Calculations on Zr3PtP (Cmcm) with DFT (r2SCAN) yield a resistivity times mean free path along worst axis of 37.2 ×10⁻¹⁶ Ω m².

With DFT (r2SCAN), we obtain for Y₂ZrAs₃ (I4/mmm) a plasma frequency of 4.08 eV, a rms Fermi velocity of 7.29 ×10⁵ m/s, a resistivity times mean free path of 22.1 ×10⁻¹⁶ Ω m², a lowest plasma frequency of 4.01 eV, a highest plasma frequency of 4.22 eV and a resistivity times mean free path along best axis of 21.9 ×10⁻¹⁶ Ω m².

With r²SCAN with spin–orbit coupling, we obtain for AgTaBr₆ (C2/m) a valence spin splitting of 0.00 meV, a valence spin splitting coefficient α of 0.00 eV Å, a conduction spin splitting of 0.00 meV and a conduction spin splitting coefficient α of 0.00 eV Å.

Calculations on Mg₆PdIn₃ (P2₁/m) with DFT (r2SCAN) yield a nearest neighbours (Mg–Pd) of 2.72 Å, a nearest neighbours (Mg–Mg) of 2.94 Å and a nearest neighbours (Mg–In) of 3.01 Å.

Calculations on ZrNi3P2 (C2/m) with DFT (r2SCAN) yield a plasma frequency of 2.44 eV, a rms Fermi velocity of 2.37 ×10⁵ m/s, a resistivity times mean free path of 21.3 ×10⁻¹⁶ Ω m², a lowest plasma frequency of 2.02 eV, a highest plasma frequency of 2.65 eV and a resistivity times mean free path along best axis of 18.8 ×10⁻¹⁶ Ω m².

Calculations on SrNiIrAl₅ (Imm2) with DFT (r2SCAN) yield a width of hyperbolic range of 0.00 eV and a mean interband ε2 from 800 to 2500 nm of 35.

With r²SCAN+rVV10, we obtain for C14H34N4O4 (P-1) an energy of formation of -0.36 eV per atom.

With DFT (r2SCAN), we obtain for LaY2TaO7 (Cmcm) an elastic constant (C44) of 99.9 GPa, an elastic constant (C55) of 90.5 GPa and an elastic constant (C66) of 90.3 GPa.